Simulation summary

| compound | space group | functional | result |
|---|---|---|---|
| Hf3PdRh2 | No. 123 | r2SCAN | width of hyperbolic range 0.00 eV; mean interband ε2 from 800 to 2500 nm 30 |
| Fe3Cm(BO3)4 | No. 155 | r2SCAN+U | nearest neighbours (B–O) 1.37 Å; nearest neighbours (Fe–O) 1.97 Å; nearest neighbours (Cm–O) 2.40 Å |
| Am2O(PO4)2 | Cmce | r2SCAN | energy of formation -2.72 eV per atom |
| C6H6NBr | No. 11 | r2SCAN+rVV10 | energy above hull 280 meV/atom; cohesive energy 4.78 eV/atom; density 1.88 g/cm³ |